According to RPA@r²SCAN, LiCu₂SbS₄ in I4̄2m has an enthalpy of mixing ΔH_mix from the I4̄2m end members Cu₃SbS₄ and Li₃SbS₄ of -6.314 meV per atom.